Calculated properties

[r²SCAN] monoclinic hafnium oxide, B_O, Wyckoff position 4e, coordinated by 3 Hf and 1 O at an average distance of 2.19 Å: no. of unpaired e⁻ (charge -3) = 0.0, B local moment for q = 0 (PAW sphere) = 0.26 μB, B local moment for q = -2 (PAW sphere) = 0.29 μB
[r²SCAN+rVV10] Nb-site Mo at the (11-20) 180° domain boundary in R3c LiNbO3, Y-type domain wall, defect charge +1, position (0, 0, 0) referred to the paraelectric parent's rhombohedral cell, one defect per 82 Å² in the wall plane (remark: not checked against measurements; uncorrected for its images' field, which can attract the wall): activation energy for the domain wall to step through the defect (easier direction) = 0.256 eV, Ea for the wall step through the defect, harder direction = 0.257 eV, ΔE_barrier for the DW to pass the defect, overall, easier direction = 0.282 eV, overall energy barrier for the domain wall to pass the defect, harder direction = 0.282 eV
[r²SCAN+rVV10] a-SiCN:H with 39 at.% H (modeled as Si36N22C28H54), reaction Si-N + H2O → Si-OH + H-N of one molecule with one Si-N bond, at one 1.72 Å bond picked as typical, with the attacked Si bonded to 3 N and 1 C, and the leaving N to 1 H and 2 Si at angles of 118° and 128° to the bond, at the transition state (remark: the glass is a bond-switching model; other bonds change too; leaves out any barrier to the bond's final parting): separation between the Si under attack and the departing N = 1.86 angstrom, Si–O distance (attacked atom to the molecule's O) = 2.62 angstrom, O(molecule)–H(transferred) distance = 1.87 angstrom, internuclear distance r from the migrating H to the leaving-group N = 1.04 angstrom
[GGA-PBEsol] polar orthorhombic (Pca21) ZrO2 with In on 3.12% of the cation sites and Nb on 3.12% of the cation sites, cell and ions relaxed to zero stress, single Zr30InNbO64 SQS cell, single-domain state, 1 along the long axis, 3 along P measured from the fluorite phase (remark: not checked against measurements): C44 = 80 GPa, C55 = 82 GPa, C66 = 118 GPa
[r²SCAN with half a core hole] amorphous 2:1:1 indium-gallium-zinc oxide, O atom (neighbours Ga at 1.80 Å (which has 4 O), Ga at 1.81 Å (4 O), In at 2.60 Å (6 O)), pristine, quenched model 2, 1 eV broadening, energies calibrated against the measured ZnO peak (remark: not checked against measurements; a learned potential made the glass): σ_peak (O K-edge absorption, 1st of 3 peaks) = 1.18 Mb, oxygen K-edge photoabsorption cross section at peak 2 of 3 = 0.90 Mb, oxygen K-edge X-ray absorption cross section at peak 3 of 3 = 0.60 Mb
[LAK on r²SCAN geometries] amorphous In-Ga-Zn oxide (In:Ga:Zn = 5:1:3), O atom (bonded to 1 Ga and 2 Zn; 2.44 Å from the defect) at interstitial H (charge -1; as H on metal; nearest metals Zn at 1.7 Å, Zn at 1.8 Å, Zn at 1.9 Å, In at 3.3 Å and In at 3.3 Å) (remark: such values missed their lab check; a learned potential made the glass; usually not the lowest form at this charge): ¹⁷O quadrupole coupling constant (C_Q) = 3.38 MHz
[r²SCAN] wurtzite AlN with Ca on 16.7% of the cation sites and Ti on 16.7% of the cation sites, (0001) film at +1% biaxial strain, one quasi-random Al32Ca8Ti8N48 cell, single domain (remark: not checked against measurements): piezoelectric stress coefficient e33 = 1.59 C m⁻², piezoelectric stress coefficient e31 = -0.49 C m⁻², piezoelectric stress coefficient e15 = -0.21 C m⁻², thin-film piezoelectric stress constant e31,f (clamped) = -1.26 C m⁻²
[rev-vdW-DF2 on r²SCAN+rVV10 geometries] one N2 molecule on free-standing monolayer 1H-MoS2 with one Mo vacancy (remark: r2SCAN+rVV10 missed its lab check on the few such cases measured; one such state, which may not be the lowest): energy relative to the free gas (chemisorbed) = 2.55 eV
[r²SCAN ΔSCF on r²SCAN+rVV10 geometries] OH-terminated amorphous InGaZnO4 (6.9 OH nm⁻²), C atom (in C2H6Si; bonded to 3 H and Si; C-Si 1.86 Å) of the adsorbed product of the step O-H* + O-SiMe2(NMe2)* → (O)2SiMe2* + HNMe2 (earlier: SiMe2(NMe2)2 binds at O-H and loses NMe2 as HNMe2), surface coverage 0.86 nm⁻² (remark: not checked against measurements; one small patch, and a learned potential made the glass; the surface is metastable, as it has a lower form; the product may have lower forms): C 1s XPS chemical shift vs. C bonded to 3 H and one Si in gas-phase BDMADMS = -0.80 eV, initial-state contribution to ΔEB(C 1s), referenced to the C site with one Si and 3 H neighbors in Si(CH3)2[N(CH3)2]2(g) = -0.13 eV, final-state screening contribution to the C 1s core-level shift vs C bound to 3 H and one Si in gaseous bis(dimethylamino)dimethylsilane = -0.67 eV
[ωB97M-V//ωB97X-D3(BJ)] gaseous ZnH(hmds), name: (bis(trimethylsilyl)amido)hydridozinc (remark: not checked against measurements): IP_vert = 8.53 eV, first adiabatic ionization energy = 8.06 eV
[r²SCAN on HSE06 geometries] monoclinic zirconia, (F_O + V_O) complex, charge 0, spin 1/2, on the O site with 4 Zr at a mean 2.21 Å and the O site with 3 Zr at a mean 2.09 Å, about C1 symmetry, nucleus: Zr with 6 O at 2.09 to 2.26 Å, 3.34 Å from the atom with the most spin (remark: not checked against measurements): ⁹¹Zr nuclear quadrupole coupling constant (NQCC) = -38.7 MHz
[r²SCAN+rVV10] H-terminated InP(001)-(2×2), reaction In(CH3)3(g) + H* → In(CH3)2* + CH4(g) (exchange with a surface group; the molecule's C atom bonds to the surface group's H atom, and the rest of the molecule stays on the surface) at a surface P atom, each dimer carrying one hydrogen atom, supercell area 1.39 nm²: transition-state interatomic distance of the C–H bond made in the reaction = 1.49 angstrom, transition-state interatomic distance of the In–C bond broken in the reaction = 2.39 angstrom, transition-state interatomic distance of the P–H bond broken in the reaction = 1.70 angstrom, minimum possible magnitude of the imaginary frequency at the saddle point = 1089 cm-1
[GGA-PBEsol] orthorhombic In5Y3 (Cmcm, no. 63), crystal structure from r2SCAN, cell edges b, a, c in order of increasing length: a-axis ρ₀λ figure of merit in the constant-mean-free-path approximation = 20.9 ×10⁻¹⁶ Ω m², ρ₀λ product along b (constant mean free path approximation) = 30.3 ×10⁻¹⁶ Ω m², c-axis ρ₀λ figure of merit in the constant-mean-free-path approximation = 20.9 ×10⁻¹⁶ Ω m², product of bulk resistivity and electron mean free path ρ0λ (constant λ, conductivity averaged over directions) = 23.3 ×10⁻¹⁶ Ω m²
[CCSD(T)//ωB97X-D3(BJ)] gas-phase dissociative electron attachment e⁻ + AsHPh → AsPh⁻ + H (remark: not checked against measurements): minimum energy thermochemically required for the reaction at 0 K = 1.67 eV
[rev-vdW-DF2//r²SCAN+rVV10] GaF3(01-12) at its sixfold site, reaction Ga* + 3 F* + 3 SiCl4(g) → Ga vacancy + GaCl3(g) + 3 SiFCl3(g) at a top Ga atom (originally bonded to 6 F), 2.01 nm² cell (remark: r2SCAN+rVV10 missed its lab check on which materials etch): overall energy of reaction per atom etched = 1.07 eV
[rev-vdW-DF2//r²SCAN+rVV10] hydroxylated β-Ga2O3(010), with 5.8 terminal OH and 5.8 bridging OH per nm², after adsorbing 1.5 HF per nm², 1.37 nm² cell: change in the vacuum level from the unmodified surface, with potentials aligned deep in the slab = 0.28 eV
[HSE06] orthorhombic GeAsSe (Pnna, no. 52), S_Se, using elemental reference phases for the atomic chemical potentials (remark: not checked against measurements): defect formation energy at mid-gap = -0.12 eV, most stable charge state with the Fermi level at midgap = 0.00 e, ΔEf(q = 0) with the Fermi energy at the VBM = -0.12 eV
[r²SCAN ΔSCF] amorphous 4:2:3 indium-gallium-zinc oxide, O atom (neighbours Zn at 1.91 Å (which has 4 O), In at 2.11 Å (5 O), In at 2.14 Å (6 O), Zn at 2.26 Å (5 O)), defect-free, melt-quenched sample 5 (remark: not checked against measurements; a learned potential made the glass): O 1s core-level binding energy shift relative to the O average in the defect-free film = -0.25 eV
[r²SCAN+rVV10] otherwise H-covered 4H-SiC(0001), reaction H(g) + F* → HF(g) (abstraction by a radical) at a surface Si atom, a neighbouring Si bears H, 0.98 nm² cell: q_Bader of the reacting Si atom at the TS = 2.85 e, q_Bader of the reacting F atom at the TS = -0.84 e, q_Bader of the reacting H atom at the TS = 0.46 e
[ωB97M-V//ωB97X-D3(BJ)] gaseous VO(OMe)2⁻, anion of: dimethoxooxovanadium: multiplicity of the most stable spin state = 3
[HSE06 on r²SCAN+rVV10 geometries] polar orthorhombic (Pca21) HfO2 with Cd on 9.38% of the cation sites and compensating vacancies on 4.69% of the O sites, stress-free, one quasi-random Hf29Cd3O61 cell, lowest unconstrained path found for polarization reversal in 32 formula units (remark: not checked against measurements; the saddle is unconfirmed): energy barrier to polarisation reversal, ΔEb = 49.1 meV per formula unit
[ωB97X-D3(BJ)] the reactant complex of the gas-phase addition MoO2I2 + NH3 → MoO(NH2)(OH)I2, singlet: S_rel (298 K, 1 bar, separated reactants as zero) = -141.0 J/(mol K), Hirshfeld charge of the first reactant fragment = -0.20 e
[r²SCAN + T-matrix and Boltzmann transport] wurtzite aluminum nitride, W_Al, defect density 1e20 cm-3, +1 charge state, 2 unpaired spins, electron-phonon scattering not included (remark: this method missed its lab check on dopants that give free carriers; the defect's scattering is probably a little low; leaves out scattering by the defect's spin or reorientation): avg. phonon-defect scattering rate (ΔIFC only, f = 2 THz) = 0.65 ns⁻¹, avg. phonon-defect scattering rate (ΔIFC only, f = 3 THz) = 4.7 ns⁻¹, avg. phonon-defect scattering rate (ΔIFC only, f = 4 THz) = 32 ns⁻¹, avg. phonon-defect scattering rate (ΔIFC only, f = 6 THz) = 73 ns⁻¹, avg. phonon-defect scattering rate (ΔIFC only, f = 8 THz) = 74 ns⁻¹, avg. phonon-defect scattering rate (ΔIFC only, f = 12 THz) = 46 ns⁻¹
[r²SCAN+rVV10] a rearranged form of hydroxylated hexagonal La2O3(0001), with OH, after adsorbing 3.3 HCl per nm², 1.20 nm² cell (remark: a rebuilt layer, which a real surface needn't reach): avg. Bader partial charge prior to modification, surface La binding 2 added Cl = 2.14 e, post-modification mean Bader charge of surface La bound to 2 added Cl = 2.17 e, initial mean bond distance to back-bonded O neighbors, intact bonds, for surface La that takes up 2 added Cl = 2.462 angstrom, mean interatomic distance along intact La–O back bonds in the modified surface, for surface La binding 2 added Cl = 2.499 angstrom